DFT results

Crystal  Symmetry  System  Functional  Remark  Result
t-Hf0.5Zr0.5O2:Y (P42/nmc) with 6.25% Y on the cation sublattice and 1.56% charge-compensating V_O on the O sublattice  -  epitaxially strained to the (111) plane of the polar phase at +2% biaxial strain, in its own lowest-energy orientation, single Hf15Zr15Y2O63 SQS  HSE06 on r2SCAN+rVV10 geometries  the same calculation in r2SCAN+rVV10 missed its lab check; the tetragonal cell is distorted, and is tetragonal only on average  energy relative to the polar Pca21 film 11.0 meV per formula unit
dissociation of adsorbed CH2CCCHCHC into adsorbed CHCCCHCHC and H on the Ni/Si-terminated NiSi(111) surface  -  -  r2SCAN+rVV10//rev-vdW-DF2  not checked against measurements  reaction energy (each species adsorbed separately) -0.09 eV
amorphous In-Ga oxide (In:Ga = 2:1)  -  O atom (bonded to 2 In and 1 Ga; 3.61 Å from the defect) at an O vacancy holding one H (charge +1; as H on metal; the missing O was bonded to 1 In and 2 Ga; nearest metals Ga at 2.1 Å, Ga at 2.5 Å, In at 3.1 Å, Ga at 3.2 Å and Ga at 3.6 Å)  DFT (r2SCAN)  such values missed their lab check; a learned potential made the glass  quadrupole coupling C_Q of ¹⁷O 5.93 MHz; field-gradient asymmetry η 0.19
GaAs  F-43m, cubic  ordered alloy with C on 1 of 8 Ga sites, charge-neutral Ga7CAs8 cell with F-43m symmetry, sheared on the (111) plane in the [11-2] direction, remaining stresses relaxed to zero  DFT (r2SCAN)  -  volume change (at 21% shear strain) -1.3 %; volume change (at 24.5% shear strain) -1.9 %; volume change (at 28% shear strain) -2.6 %; volume change (at 31.5% shear strain) -3.4 %; volume change (at 35% shear strain) -4.4 %
removal of one fluorine atom from an isolated Si2F6 molecule to leave SiF3SiF2  -  parent molecule: hexafluorodisilane  ωB97M-V//ωB97X-D3(BJ)  not checked against measurements  bond dissociation energy at 0 K 6.82 eV
amorphous indium gallium zinc oxide with an atomic ratio of In:Ga:Zn = 2:1:1  -  In atom (with a share of the trapped electrons; neighbours O at 2.12, 2.20, 2.27, 2.31 and 2.48 Å; nearest metal In at 2.91 Å; 4.33 Å from the defect) at interstitial H (charge -1; as a hydroxyl; nearest metals Zn at 2.1 Å, Zn at 2.3 Å, Ga at 2.3 Å, In at 2.7 Å and In at 3.0 Å)  LAK ΔSCF on r2SCAN geometries  not checked against measurements; a learned potential made the glass; it may ionize in a larger cell; metals trap two of the electrons, and in HSE06 such forms are almost never as stable as charge +1; without the cell's charged background, about 0.2 eV higher per unit of positive charge  core-level In 3d binding-energy shift (relative to its element's mean in the defect-free film) -1.00 eV
amorphous Ga-Zn oxide (Ga:Zn = 2:1)  -  Ga atom (bonded to 4 O; 3.23 Å from the defect) at an O vacancy holding two H (charge +2; as one H on metal and a hydroxyl; the missing O was bonded to 3 Ga; nearest metals Ga at 1.6 Å, Ga at 2.0 Å, Ga at 2.3 Å, Zn at 3.1 Å and Ga at 3.2 Å)  LAK on r2SCAN geometries  such values missed their lab check; a learned potential made the glass  quadrupole coupling C_Q of ⁷¹Ga 16.2 MHz
gaseous SiFBr2I  -  name: dibromofluoroiodosilane  ωB97X-D3(BJ)  -  F-Si-I angle 109 degrees
Al(hfac) adsorbed on Ir(111)  -  hfac: hexafluoroacetylacetonate  rev-vdW-DF2  this method missed its lab check  formation energy (against Al(s), H2O(g), CH4(g), HF(g) and H2(g)) 6.01 eV
amorphous Si44N62H26 (a model of SiN:H at 20 at.% H concentration)  -  reaction Si-H + HBr → Si-Br + H2 of one molecule with one Si-H bond, at one 1.48 Å bond selected for a low transition-state energy, attacked Si coordinated by H (1.48 Å) and three N (1.72, 1.73 and 1.75 Å), leaving H by 1 Si  r2SCAN+rVV10  barely checked against measurements; the glass is a bond-switching model; probably about 0.2 eV too low, to judge by coupled cluster on molecules  transition-state energy (relative to the free gas and the empty glass) 0.77 eV; activation barrier (from the molecule's lowest state beside the bond) 1.49 eV
N on O's site in amorphous In-Ga oxide (In:Ga = 3:1)  -  at an O site originally bonded to In at 2.14 Å, In at 2.19 Å, In at 2.28 Å  HSE06 (relaxed in HSE06)  a learned potential made the glass; not checked against measurements, and a related check on crystals missed; one site in one model  effective correlation energy U -0.50 eV
rutile TiO2 with 2 Ti replaced by Lu and 1 oxygen vacancy in a supercell of 8 formula units  -  lowest-energy ordering found, stress-free Imm2 structure, ideal rutile setting with a ≤ b  DFT-PBEsol  the same calculation in r2SCAN+rVV10 missed its lab check; undoped rutile TiO2 comes out much too soft  soft-mode frequency along a 216 cm-1; soft-mode frequency along b 216 cm-1; soft-mode frequency along c 125 cm-1; soft-mode share of the ionic permittivity along a 0.27; soft-mode share of the ionic permittivity along b 0.27; soft-mode share of the ionic permittivity along c 0.15
Cl_O in amorphous In-Zn oxide (In:Zn = 1:3)  -  site: O, original first shell: 3 Zn at 1.97/1.99/2.06 Å + 1 In at 2.22 Å  HISS  a learned potential made the glass; not checked against measurements; one site in one model  reaction energy of filling the O vacancy (negative if favourable) (from ½Cl2, charge 0 when empty and +1 when filled, Fermi level at the conduction band minimum) -2.92 eV; reaction energy of filling the O vacancy (negative if favourable) (from ½Cl2, charge +2 when empty and +1 when filled, Fermi level at the conduction band minimum) -3.03 eV
single Au atom on suspended single-layer 1T-SnS2 with one V_S in the top face  -  at the top of the penetration barrier  r2SCAN+rVV10  -  height above the sheet's mid-plane 0.37 Å; Bader charge of Au -0.45 e; Hirshfeld moment of Au 0.15 μB; net spin moment 1 μB; shortest Au-Sn distance 2.50 Å; deformation energy of the sheet 1.48 eV
H transfer to the surface (SiH4* → SiH3* + H*) on the Si-terminated (112) slab of tetragonal MoSi2 with a preadsorbed F layer of 14.5 atoms nm⁻²  -  in-plane cell area 1.24 nm²  harmonic transition-state theory on r2SCAN+rVV10//rev-vdW-DF2  the same calculation in rev-vdW-DF2 missed its lab check on clean surfaces' barriers; the layer has a lower arrangement that the search missed; the barrier may be too high, as the path starts above the reactants' lowest state; the saddle has no imaginary mode on a rigid slab; the surface itself rearranges; the layer rearranges into a higher form than its reference, and a lower one may exist; may include a further rebuilding of the surface  log10 of the reaction probability per collision from the gas (300 °C, if the layer doesn't block it) -10.0
a-Ta2O5 (4.7 OH/nm²) after the reaction O-H* + Ru(EtCp)2 → O-Ru(EtCp)* + EtCpH  -  reaction Ru(EtCp)* + H2 → RuH* + EtCpH, A = 1.27 nm² per cell  r2SCAN+rVV10  one patch of a glass that a learned potential made; the saddle covers only part of the step; the slab has a lower form  H-C distance at the transition state (a bond that the reaction forms) 1.11 Å; Ru-H distance at the transition state (a bond that the reaction forms) 1.58 Å; H-H distance at the transition state (a bond that the reaction breaks) 2.66 Å; lower bound on the transition state's imaginary frequency 103 cm-1
gas-phase negative ion formation via e⁻ + CBrI2 → CBrI + I⁻  -  -  PBE0-D3(BJ)//ωB97X-D3(BJ)  not checked against measurements  thermochemical threshold energy at 0 K -0.94 eV
SiO2 on the polar faces of 4H-SiC  -  O dangling bond (backed by one Si) (charge 0; spin moment 1 μB; 3.3 Å into the amorphous SiO2 from the interface at the Si face (0001) of 4H-SiC; nearest its centre are O at 0.0 Å, Si at 1.7 Å and O at 2.6 Å) in a stack  PBEsol on HSE06 geometries  atoms' shifts narrowly missed their lab check; one small model of the interface  initial-state O 1s binding-energy shift caused by the defect (one atom 3.1 Å from the defect's centre) -0.14 eV; initial-state Si 2p binding-energy shift caused by the defect (one atom 3.2 Å from the defect's centre) -0.26 eV; initial-state O 1s binding-energy shift caused by the defect (one atom 3.3 Å from the defect's centre) -0.17 eV; initial-state O 1s binding-energy shift caused by the defect (one atom 3.4 Å from the defect's centre) -0.15 eV; initial-state Si 2p binding-energy shift caused by the defect (one atom 3.6 Å from the defect's centre) -0.02 eV; initial-state O 1s binding-energy shift caused by the defect (one atom 3.7 Å from the defect's centre, the lower in value of 2 sorts there) -0.13 eV
freestanding (001)-oriented brookite (Pbca) TiO2 film 6 cation layers thick  -  planes indexed using lattice constants 9.2, 5.4, 5.1 Å, after adsorption of 5 HF on each face of the 50 Å² cell  r2SCAN on r2SCAN+rVV10 geometries  not checked against measurements  surface energy (mean of both faces, relative to the crystal and free HF at 0 K) -1.16 J/m²; energy change from the bare film (per HF taken up, negative if favorable) -1.436 eV
m-HfO2(001) on a-SiO2  -  added Hf atom (bonded to 5 O at 1.91 to 2.16 Å; 1.4 Å into the amorphous SiO2 from the interface) at interstitial Hf (charge +4; 1.4 Å into the amorphous SiO2 from the interface) in a stack  PBEsol ΔSCF on HSE06 geometries  atoms' shifts narrowly missed their lab check; one small model of the interface; includes a wider rearrangement of the stack; atoms move off their sites; a final state kept from drawing electrons into an empty level; the frozen core made Hf's shifts 21% too large in test molecules; includes this model's interface dipole  core-level Hf 4f binding-energy shift (relative to the mean line inside the monoclinic HfO2 without the defect) 1.79 eV; initial-state part of the Hf 4f shift (relative to the mean line inside the monoclinic HfO2 without the defect) 1.44 eV; final-state (screening) part of the Hf 4f shift (relative to the mean line inside the monoclinic HfO2 without the defect) 0.35 eV
titanium-doped HfO2 in the polar Pca2_1 phase, Ti on 6.25% of cation sites  -  one Hf30Ti2O64 quasi-random supercell as a single-domain (001) film, equibiaxial strain of -1%, Voigt axes set with 1 on the long axis and 3 on the polarization vector counted from the fluorite structure  DFT (LDA)  not checked against measurements  elastic constant C11 458 GPa; elastic constant C22 422 GPa; elastic constant C33 419 GPa; elastic constant C23 149 GPa; elastic constant C13 144 GPa; elastic constant C12 192 GPa
cubic (B1) GaN with 2.08% cation-site Be and 2.08% anion-site O substitution  -  relaxed lattice parameters and positions (zero stress), one Ga47BeN47O SQS, no configurational averaging  HSE06 on r2SCAN+rVV10 geometries  not checked against measurements  highest filled level relative to the wurtzite phase's (aligned at the anions) 0.17 eV; lowest empty level relative to the wurtzite phase's (aligned at the anions) -1.08 eV
acid dissociation [Ni(C2H5O7P2)(H2O)4]⁻ ⇌ [Ni(C2H4O7P2)(H2O)4]²⁻ + H⁺ in aqueous solution  -  ligand, in any protonation state: 1-hydroxyethane-1,1-diphosphonate  ωB97M-V/SMD//B3LYP-D4 with 12 explicit outer waters  this method missed its lab check; the method's mean absolute error on like measurements is 1.6 log units  pKa at 25 °C 9.0; standard Gibbs energy of reaction at 25 °C 51.4 kJ/mol
Cl_O in amorphous In-Zn oxide (In:Zn = 5:1)  -  n-type limit (EF at the CBM), references ½Cl2 and ½O2  DD-PBE0  a learned potential made the glass; not checked against measurements; some sites trap no further electrons  standard deviation over sites of the formation energy (charge +1) 0.25 eV